| compound | case | functional | remark | result |
|---|---|---|---|---|
| a free-standing (001) film of 6 cation layers cut from antipolar orthorhombic (Pbca) HfO2 | indexed on a 10.0 × 5.2 × 5.0 Å cell, bare, doped with 1 Al for Hf and 1 interstitial H per 52 Å² cell, dopants in the middle layers | LDA on r2SCAN+rVV10 geometries | not checked against measurements | dissolution energy of aluminium from α-alumina and H2O, with monoclinic HfO2 as by-product 0.906 eV per Al; magnitude of the doping-induced change in the vacuum-level step 0.80 eV |
| fragmentation of surface-bound Al(CH3)3 into Al(CH3)2 and CH3 adsorbates on Al-terminated RuAl(100) after preadsorption of 14.9 × 10¹⁴ F atoms/cm² | 1.07 nm² cell | RPBE//rev-vdW-DF2 | the surface itself rearranges; any barrier to entering the layer is left out | Ea,app (from the gas-phase reactant) 0.92 eV |
| indium gallium oxide (amorphous, 3 In per 1 Ga) | 13 non-hydroxyl O atoms (those within 4 Å of the defect) at interstitial H (charge -1; as a hydroxyl; nearest metals Ga at 2.3 Å, Ga at 2.4 Å, In at 2.8 Å, In at 3.0 Å and In at 3.1 Å) | r²SCAN | not checked against measurements; a learned potential made the glass; it may ionize in a larger cell; metals trap two of the electrons, and in HSE06 such forms are almost never as stable as charge +1; without the cell's charged background, about 0.2 eV higher per unit of positive charge | average initial-state O 1s core-level binding energy shift relative to the same atoms in the defect-free structure -0.01 eV |
| exit-channel complex of the protolysis NiClI(g) + HI(g) → NiI2(g) + HCl(g) | triplet | PW6B95-D3(BJ)//ωB97X-D3(BJ) | not checked against measurements | H − H(separated reactants) at 298 K -51.5 kJ/mol |
| amorphous In-Ga-Zn oxide (In:Ga:Zn = 3:2:1) | Ga atom (bonded to 4 O; 2.51 Å from the defect) at interstitial H (charge -1; as a hydroxyl; nearest metals Ga at 2.3 Å, Ga at 2.5 Å, In at 2.6 Å, In at 3.1 Å and In at 3.2 Å) | r²SCAN | not checked against measurements; a learned potential made the glass; metals trap two of the electrons, and in HSE06 such forms are almost never as stable as charge +1; includes a lasting rearrangement of the glass; without the cell's charged background, about 0.2 eV higher per unit of positive charge; with the core hole its sign may differ | initial-state Ga 1s core-level binding energy shift relative to the Ga average in the defect-free film 0.00 eV; initial-state gallium 1s core-electron binding energy minus that of the same atom without the defect -0.21 eV |
| 1L-WSe2 | one impact of a neutral 15 eV Ar atom, incident along the normal, aimed at a point 0.1 Å from the highest atom, which is Se, on a line that passes 0.10 Å from Se at the top and 1.81 Å from W 1.7 Å below the top, slab at 0 K, at the moment of the greatest force on the projectile | r²SCAN | not checked against measurements; one trajectory, not a mean | potential energy relative to the slab at rest and the projectile at infinity 10.45 eV |
| gas-phase abstraction Ru(CH2CHCH2)2(cod) + OH → Ru(cyclo[CH2CH2CHCHCH2CHCHCH])(CH2CHCH2)2 + H2O | cod: 1,5-cyclooctadiene | transition-state theory with Eckart tunneling on ωB97M-V//ωB97X-D3(BJ) | not checked against measurements; overstated, as the saddle lies below the reactants | log10 k at 100 °C (high-pressure limit, k in cm³ molecule⁻¹ s⁻¹) -12.1; log10 k at 200 °C (high-pressure limit, k in cm³ molecule⁻¹ s⁻¹) -12.2; log10 k at 300 °C (high-pressure limit, k in cm³ molecule⁻¹ s⁻¹) -12.2; log10 k at 400 °C (high-pressure limit, k in cm³ molecule⁻¹ s⁻¹) -12.2 |
| gaseous SeOF | name: fluorooxoselenium | binary-encounter-Bethe (BEB) theory on Hartree-Fock orbitals with an ωB97M-V threshold | this method missed its lab check | maximum total EI cross section 5.36 Å² |